We ran r2SCAN+U on BaSrTi2O6 (P4/mmm) and found that its mass per unit volume is 5.60 g/cc and its energy above the convex hull of competing phases is 3 meV per atom.
When Ba₃Bi₂O₆ (I4/mmm, No. 139) is calculated with a photovoltaic cell's simulation (drift-diffusion, with HSE06's gap and AMSET on r2SCAN's bands), the solar-to-electric conversion efficiency is 6.33 %, the solar cell fill factor in sunlight is 61 %, the short-circuit responsivity under the solar spectrum is 321 mA/W and the open-circuit voltage under solar illumination is 0.32 V.